{"compound": "PdNi2Al3", "space_group": "P4/mmm", "system": "(101) surface, 8.3 Å film", "method": "DFT-HSE06", "electronic DOS in a window of about ±0.2 eV centered on the Fermi energy [states/eV per atom]": 0.438}
{"compound": "orthorhombic CaCuLaTe₃", "space_group": "Cmcm", "system": "neutral calcium vacancy (V_Ca), 36-atom cell, chemical potentials of the pure elements", "method": "AM05", "remark": "doubtful: it includes the strain energy of another functional's geometry", "formation energy E_f [eV]": 4.31}
{"compound": "Ni8AgCu4Sn3", "space_group": "Pmmm", "system": "Ge substituting for Sn (site 1 of 2), 1 in 6", "method": "DFT-PBEsol", "electronic DOS in a window of about ±0.4 eV centered on the Fermi energy [states/eV per atom]": 0.475}
{"compound": "cubic Mn₈N", "space_group": "Fm-3m", "method": "PBEsol+DMFT", "largest paramagnetic-state d-shell local moment at long times [μB]": 1.208, "maximum equal-time d-shell moment [μB]": 2.454, "mass enhancement m*/m": 1.939}